surface-bound NO on aluminum-terminated Al₃Ti(110) / RPBE//rev-vdW-DF2 (remark: the same calculation in rev-vdW-DF2 missed its lab check) / adsorption energy ΔE_ads (exothermic negative): -2.03 eV / formation energy E_f with respect to gaseous NH₃, H₂O and H₂: 2.07 eV
yttrium-doped wurtzite Al₀.₆₇Sc₀.₃₃N (4.17% of cation sites), fully relaxed, single Al₃₀Sc₁₆Y₂N₄₈ SQS / r²SCAN+rVV10 / crystal density: 3.499 g/cm^3 / effective frequency of polar phonons polarized perpendicular to c: 598 cm-1 / effective polar phonon frequency (∥ c): 473 cm-1
SnTaS2 in P63/mmc, r2SCAN structure / r²SCAN + SOC / specific Sharvin conductance, (0001) plane: 0.107 ×10¹⁵ S/m² / specific Sharvin conductance, (101̄0) plane: 0.439 ×10¹⁵ S/m² / specific Sharvin conductance, (112̄0) plane: 0.425 ×10¹⁵ S/m² / specific Sharvin conductance, (101̄1) plane: 0.438 ×10¹⁵ S/m²
clean (1̄11) facet of m-HfO₂, band of the umbrella of CH3 bonded to Si (3 modes per cell) at the reacting site after the step SiMe3(NMe2) → SiMe3* + NMe2*, slab model with a cell area of 1.3 nm² / r²SCAN+rVV10 (remark: not checked against measurements; the product may have lower forms) / out-of-plane IR intensity per cell: 14 km/mol